Formula, Case, Functional, Remark, +1/0 trap level above the valence band edge of amorphous InGaZnO4 [eV], 0/-1 trap level above the valence band edge of amorphous InGaZnO4 [eV], -1/-2 trap level above the valence band edge of amorphous InGaZnO4 [eV], -2/-3 trap level above the valence band edge of amorphous InGaZnO4 [eV]
a Ga vacancy near the interface of amorphous SiO2 on amorphous InGaZnO4, 2.6 Å into the amorphous InGaZnO4 from interface 1, HISS, one site in one model; a metastable level in HSE06; includes a wider rearrangement of the stack; the same calculation in HSE06 missed its lab check, 1.88, 1.05, 2.46, 1.85